Calculated properties

Calculations on the band of the symmetric C-H stretch of CH2 bonded to C and O (3 modes per cell) at the reacting site after the step O-H* + Si(OEt)4 → O-Si(OEt)3* + EtOH on amorphous InGaZnO4 with 6.9 OH/nm² (1.2 nm² surface cell) with GGA-PBEsol (remark: such values missed their lab check in r2SCAN+rVV10; one small patch, and a learned potential made the glass; the product may have lower forms) yield a harmonic band position averaged over modes with intensities as weights of 2937 cm-1.

With GGA-PBEsol, we obtain for the band of the symmetric C-H stretch of CH3 bonded to Al (one mode per cell) at the reacting site after the step AlMe3 → AlMe2* + Me* on bare Rh(111) (1.0 nm² cell) (remark: such values missed their lab check in r2SCAN+rVV10; the product may have lower forms) a harmonic wavenumber of 2946 cm-1.

Calculations on the B-Sb pair (B(Ge)–Sb(Si)) in zinc blende Si0.5Ge0.5 (an ordered alloy, charge 0, C3v symmetry, local vibrational mode: the highest of 3, 2-fold degenerate) with r²SCAN yield a harmonic wavenumber of 618 cm-1, a harmonic wavenumber for a supercell of 64 lattice sites with single-k-point sampling of 628 cm-1 and a harmonic wavenumber ν̃ after ¹¹B → ¹⁰B isotope substitution of the defect boron atom of 643 cm-1.

With rev-vdW-DF2, we obtain for the band of the Ge-S stretch of SH bonded to Ge (3 modes per cell) at the reacting site before the step S-H* + Hf(NMe2)4 → S-Hf(NMe2)3* + HNMe2 on fully passivated Ge(100)-2×1 with one SH on each dimer atom along one side of the row and one H on each along the other (1.3 nm² surface cell) a harmonic band position averaged over modes with intensities as weights of 357 cm-1.

Calculations on the band of the Hf-Cl stretch of Cl bonded to Hf and Ti (2 modes per cell) at the reacting site after the step HfCl4 → HfCl3* + Cl* on TiN(100), clean surface (1.2 nm² surface cell) with r²SCAN+rVV10 (remark: such values missed their lab check in r2SCAN+rVV10; the product may have lower forms; less sure, as it couples to atoms that were held) yield a harmonic band position averaged over modes with intensities as weights of 343 cm-1.

With rev-vdW-DF2, we obtain for the band of the symmetric C-H stretch of CH3 bonded to C (mixed with the symmetric C-H stretch of CH2 bonded to two C; one mode per cell) at the reacting site before the step O-H* + O-Si(nPr)Cl2* → (O)2Si(nPr)Cl* + HCl (earlier: Si(nPr)Cl3 binds at O-H and loses Cl as HCl) on amorphous SiO2 with 4.1 OH per nm² (1.5 nm² cell) (remark: such values missed their lab check in r2SCAN+rVV10; one small patch, and a learned potential made the glass) a harmonic wavenumber of 2944 cm-1.

Calculations on the band of the antisymmetric Mo-O stretch of O bonded to Hf and Mo (2 modes per cell) at the reacting site before the step O-MoO2Cl* + H2O → O-MoO2(OH)* + HCl (earlier: MoO2Cl2 binds at O-H and loses Cl as HCl) on hydroxylated (-111) face of monoclinic-phase HfO2 with singly coordinated OH at 2.3 nm⁻² and bridging OH at 2.3 nm⁻² (1.3 nm² surface cell) with GGA-PBEsol (remark: such values missed their lab check in r2SCAN+rVV10) yield a harmonic band position averaged over modes with intensities as weights of 807 cm-1.

Calculations on the Si-Zn pair (Si(In)–Zn(In)) in bixbyite indium(III) oxide [Ia-3] (charge 0, C1 symmetry, local vibrational mode: the 2nd highest of 4 found about its light atoms, mainly a stretch of O-Si) with HSE06 at r²SCAN's lattice (remark: its lab check passed, but had no case like this; the structure may be metastable in r2SCAN) yield a harmonic wavenumber of 775 cm-1.

With r²SCAN, we obtain for Al on Y's site next to N on O's site in cubic Y2O3 [Ia-3] (charge +3, C1 symmetry, local vibrational mode: the 3rd highest of 6) (remark: its lab check passed, but had no case like this) a harmonic wavenumber of 711 cm-1 and a harmonic vibrational frequency with the defect's ¹⁴N replaced by ¹⁵N of 710 cm-1.

With r²SCAN+rVV10, we obtain for the band of the bend of SiH bonded to three Si (8 modes per cell) beside the reacting site before the step GaCl3(g) → GaCl2* + Cl* (at two bonded surface atoms (bare Si and bare Si)) on Si(110) covered with hydrogen except at the reacting site (1.3 nm² surface cell) a harmonic band position averaged over modes with intensities as weights of 627 cm-1 and a harmonic freq. (deuterated, H → D) of 469 cm-1.

With rev-vdW-DF2, we obtain for the band of the rock of CH3 bonded to N (the 2nd highest in wavenumber of 3 such; one mode per cell) at the reacting site after the step SiMe3* → SiMe2* + Me* (earlier: SiMe3(NMe2) dissociates at its bond to NMe2) on pristine Ir(111) slab (1.0 nm² surface cell) (remark: such values missed their lab check in r2SCAN+rVV10; the product may have lower forms) a harmonic wavenumber of 1093 cm-1.

Calculations on the B-Be pair (B(Ga)–Be(i)) in hexagonal gallium nitride (charge 0, C1 but nearly Cs symmetry, local vibrational mode: the highest of 13, mainly a stretch of N-B) with r²SCAN yield a harmonic wavenumber of 1184 cm-1, a harmonic wavenumber ν̃ after ¹¹B → ¹⁰B isotope substitution of the defect boron atom of 1218 cm-1 and a harmonic vibrational frequency with one ¹⁴N atom 1.43 Å from the defect's B replaced by ¹⁵N of 1170 cm-1.

With RPBE at r²SCAN's lattice, we obtain for Ti on Hf's site next to interstitial H in HfSiO4 [I41/amd] (charge 0, C1 symmetry, local vibrational mode: the highest of 3, mainly a stretch of O-H) a harmonic wavenumber of 3286 cm-1.

Calculations on the band of the antisymmetric deformation of CH3 bonded to Ga and Mo (the higher in wavenumber of 2 such; one mode per cell) at the reacting site after the step GaMe3 → GaMe2* + Me* on bare Mo(110) (1.1 nm² cell) with rev-vdW-DF2 (remark: such values missed their lab check in r2SCAN+rVV10; the product may have lower forms) yield a harmonic wavenumber of 1375 cm-1.

With HSE06 at r²SCAN's lattice, we obtain for the Si-vacancy pair (Si(Ga)–Vac(Ga)) in zinc blende gallium arsenide [F-43m] (charge -2, Cs symmetry, local vibrational mode: the 3rd highest of 3) a harmonic wavenumber for a supercell of 64 lattice sites with single-k-point sampling of 360 cm-1.

With GGA-PBEsol, we obtain for the band of the O-H stretch of weakly hydrogen-bonded OH bonded to three La (the higher in wavenumber of 2 such; 2 modes per cell) at the reacting site before the step O-H* + MoO2Cl2 → O-MoO2Cl* + HCl on hydroxylated hexagonal La2O3(0001), with 10.0 OH per nm² (1.2 nm² cell) (remark: such values missed their lab check in r2SCAN+rVV10; one of several forms of this termination) a harmonic band position averaged over modes with intensities as weights of 3480 cm-1.